{"compound": "MnRe3Al2", "space_group": "Amm2", "method": "MACE-MPA-0 (machine-learned potential)", "volume [Å³/atom]": 13.8}
{"compound": "Ni4CuSn", "space_group": "C2/m", "method": "MACE-MPA-0 (machine-learned potential)", "shear modulus (Hill average) [GPa]": 57.69, "Young's modulus (Hill average) [GPa]": 153.6, "Poisson's ratio (Hill average)": 0.332, "longitudinal speed of sound in a polycrystal [km/s]": 4.968, "transverse speed of sound in a polycrystal [km/s]": 2.493, "elastic Debye temperature [K]": 359.3}
{"compound": "In4Sn4BiSb3", "space_group": "P-43m", "method": "PET-OMat-S (machine-learned potential)", "remark": "doubtful: the cell and its end members may not have kept one structure", "energy of mixing from InSnBi and InSnSb in the F-43m structure [meV/atom]": 2.619}
{"compound": "ZrIn3(100) slab", "space_group": "I4/mmm", "system": "8.4 Å film", "method": "r²SCAN+SOC", "density of states within about 0.2 eV of the Fermi level [states/eV per atom]": 0.718}